When SrTi(BO3)2 (R-3) is calculated with DD-RSH-CAM with spin-orbit coupling, the computed bandgap energy is 6.85 eV.
We ran HSE06 on Ba4AlNbO8 (Cmmm) and found that its computed bandgap energy is 4.13 eV.
When Cs5KTi2O7 (P-1) is calculated with HSE06, the computed bandgap energy is 4.93 eV.
We ran r2SCAN+U on VNa2O2F (C2/m, No. 12) and found that its computed bandgap energy is 1.13 eV.
When Ge2As3P (Pmm2, No. 25) is calculated with HSE06, the computed bandgap energy is 1.49 eV.
We ran B3LYP on CaGe3Se4 (P1, No. 1) and found that its computed bandgap energy is 2.22 eV.
When PdIBr (P41212, No. 92) is calculated with r2SCAN, the computed bandgap energy is 1.07 eV.
When HgMgTe2 (I-42d, No. 122) is calculated with an optimally tuned hybrid with spin-orbit coupling, the computed bandgap energy is 1.67 eV.
When ReY2BaN5 (I4/mcm, No. 140) is calculated with HSEsol, the computed bandgap energy is 0.63 eV.
We ran HSE06 on PbLaY3Ge3O13 (P63) and found that its computed bandgap energy is 5.41 eV.
When V4Ti2C5 (C2/m, No. 12) is calculated with r2SCAN, the computed bandgap energy is 0.00 eV.
When K5InSe4 (Pmn21) is calculated with HSE06, the computed bandgap energy is 2.91 eV.